Computed values

Compound; Symmetry; Functional; Result
YWN3; P21/m; r²SCAN; "average frequency weighted by the Y partial VDOS 177 cm⁻¹; average frequency weighted by the W partial VDOS 189 cm⁻¹; average frequency weighted by the N partial VDOS 533 cm⁻¹"
alpha-Mg3Bi2; P-3m1; r2SCAN+rVV10; "average frequency weighted by the Mg partial VDOS 179 cm⁻¹; average frequency weighted by the Bi partial VDOS 69 cm⁻¹"
C9H9Br2CuN2; C2/m; r2SCAN+rVV10; "average frequency weighted by the N partial VDOS 768 cm⁻¹; average frequency weighted by the H partial VDOS 1663 cm⁻¹; average frequency weighted by the Cu partial VDOS 98 cm⁻¹; average frequency weighted by the C partial VDOS 852 cm⁻¹; average frequency weighted by the Br partial VDOS 94 cm⁻¹"
ordered W0.5Mo0.5TeS; #187; r2SCAN+rVV10; "average frequency weighted by the W partial VDOS 155 cm⁻¹; average frequency weighted by the Mo partial VDOS 216 cm⁻¹; average frequency weighted by the Te partial VDOS 145 cm⁻¹; average frequency weighted by the S partial VDOS 312 cm⁻¹"
Cu3K3P2; #166; r²SCAN; "average frequency weighted by the K partial VDOS 112 cm⁻¹; average frequency weighted by the Cu partial VDOS 126 cm⁻¹; average frequency weighted by the P partial VDOS 259 cm⁻¹"
pyrochlore Pt2Nd2O7; -; r²SCAN; "average frequency weighted by the Nd partial VDOS 141 cm⁻¹; average frequency weighted by the Pt partial VDOS 193 cm⁻¹; average frequency weighted by the O partial VDOS 462 cm⁻¹"
SmLi3Sb2; #164; r²SCAN; "average frequency weighted by the Li partial VDOS 298 cm⁻¹; average frequency weighted by the Sm partial VDOS 92 cm⁻¹; average frequency weighted by the Sb partial VDOS 105 cm⁻¹"
Cd2OSe; #62; r²SCAN; "mean phonon frequency 176 cm⁻¹; ΘD from the first moment of the phonon DOS 338 K; largest frequency gap in the phonon band structure 95 cm⁻¹; zero-point vibrational energy 32.7 meV/atom; specific heat at constant volume at 298 K 0.286 J g⁻¹ K⁻¹"
NiBiLaBaO6; #1; r2SCAN+U; "average frequency weighted by the Ba partial VDOS 115 cm⁻¹; average frequency weighted by the La partial VDOS 118 cm⁻¹; average frequency weighted by the Bi partial VDOS 163 cm⁻¹; average frequency weighted by the Ni partial VDOS 205 cm⁻¹; average frequency weighted by the O partial VDOS 360 cm⁻¹"
TaAgO3; #148; r²SCAN; "average frequency weighted by the Ag partial VDOS 77 cm⁻¹; average frequency weighted by the Ta partial VDOS 171 cm⁻¹; average frequency weighted by the O partial VDOS 444 cm⁻¹"
SrAuO2; C2/m; r²SCAN; "average frequency weighted by the Sr partial VDOS 128 cm⁻¹; average frequency weighted by the Au partial VDOS 119 cm⁻¹; average frequency weighted by the O partial VDOS 400 cm⁻¹"
In2La; #74; r²SCAN; "average frequency weighted by the La partial VDOS 91 cm⁻¹; average frequency weighted by the In partial VDOS 97 cm⁻¹"
Ca(NH2)2; P21/c; r²SCAN; "average frequency weighted by the Ca partial VDOS 202 cm⁻¹; average frequency weighted by the N partial VDOS 427 cm⁻¹; average frequency weighted by the H partial VDOS 1551 cm⁻¹"
Ti4Ca4O11; #1; r2SCAN+U; "mean phonon frequency 335 cm⁻¹; ΘD from the first moment of the phonon DOS 642 K; largest frequency gap in the phonon band structure 10 cm⁻¹; zero-point vibrational energy 62.3 meV/atom; specific heat at constant volume at 298 K 0.711 J g⁻¹ K⁻¹"
ThCr2Si2-type Pd2LaAs2; -; r²SCAN; "average frequency weighted by the La partial VDOS 95 cm⁻¹; average frequency weighted by the Pd partial VDOS 87 cm⁻¹; average frequency weighted by the As partial VDOS 156 cm⁻¹"
PaBa3NaO6; #167; r²SCAN; "average frequency weighted by the Na partial VDOS 174 cm⁻¹; average frequency weighted by the Ba partial VDOS 102 cm⁻¹; average frequency weighted by the Pa partial VDOS 151 cm⁻¹; average frequency weighted by the O partial VDOS 304 cm⁻¹"